When the (100) surface of Tl8S3Cl2 in C2/m is calculated with r2SCAN+rVV10, the E_vac − E_VBM is 5.3 eV. We ran r²SCAN on the (110) CdPo surface in No. 216 and found that its E_vac − E_VBM is 5.0 eV. When the (001) NbO8P2Rb surface in No. 14 is calculated with r²SCAN, the E_vac − E_VBM is 7.2 eV. We ran r2SCAN+U on the (100) KNiO4P surface in No. 33 and found that its E_vac − E_VBM is 5.0 eV. We ran r2SCAN+rVV10 on the (011) P2Se6Sn2 surface in No. 14 and found that its E_vac − E_VBM is 5.6 eV. We ran r2SCAN+rVV10 on the (100) Bi2SSe2 surface in No. 62 and found that its E_vac − E_VBM is 5.6 eV. When the (101) surface of Ca2HgZnS4 (calcium mercury zinc sulfide) in No. 121 is calculated with r²SCAN, the E_vac − E_VBM is 5.8 eV. We ran r2SCAN+rVV10 on the (001) Ba3S7Sb2 surface in No. 15 and found that its E_vac − E_VBM is 4.8 eV. When the (0001) surface of Ho2S3 (holmium sulfide) in No. 167 is calculated with r2SCAN+rVV10 (remark: 4f levels left out), the E_vac − E_VBM is 7.7 eV. When the (001) As2Ba2O8Pd surface in No. 12 is calculated with r²SCAN, the E_vac − E_VBM is 5.5 eV. When the (010) surface of Zn3SeS2 in Cc is calculated with r²SCAN, the E_vac − E_VBM is 6.2 eV. When the (3-2-12) GeN3Sr3 surface in No. 148 is calculated with r²SCAN, the E_vac − E_VBM is 2.4 eV.